First-principles data

formula	space group	case	method	remark	surface energy [J/m2]
Cs$_{3}$VO$_{2}$S$_{2}$	Imm2	(100) surface plane, 9.8 Å thick layer	PBEsol+U	doubtful: it includes the strain energy of another functional's geometry	0.17
ScHfP$_{2}$	I4$_{1}$/amd	(110) surface plane, 3.7 Å thick layer	HSE06 hybrid DFT	doubtful: it includes the strain energy of another functional's geometry	1.51